First-principles data

We ran DD-PBE0 on r2SCAN geometries on interstitially incorporated Cu in amorphous InGaZnO4 (in charge state +2, mean value across supercells) (remark: not checked against measurements; a learned potential made the glass; a saddle is unconfirmed) and found that its energy barrier to migrate 10 Å from the most stable site is 2.28 eV. When interstitially incorporated Li in amorphous CaMgSi2O6 (in charge state +1, mean value across supercells) is calculated with PBEsol on r2SCAN geometries (remark: not checked against measurements; a learned potential made the glass), the energy barrier to migrate 10 Å from the most stable site is 1.03 eV. We ran DD-PBE0 on r2SCAN geometries on an interstitial Bi impurity in carbon-doped silicon oxide (SiCOH) with 2 CH3 per 3 Si (in charge state 0, mean value across supercells) (remark: not checked against measurements; the glass is a bond-switching model) and found that its energy barrier to migrate 10 Å from the most stable site is 1.29 eV. We ran DD-PBE0 on r2SCAN geometries on an extra Y atom in amorphous Si4O5N2 (charge 0, mean over cells) (remark: not checked against measurements; a learned potential made the glass; charge or spin leaves the guest in some cells; a lower path may be missing) and found that its energy barrier to migrate 10 Å from the most stable site is 3.48 eV.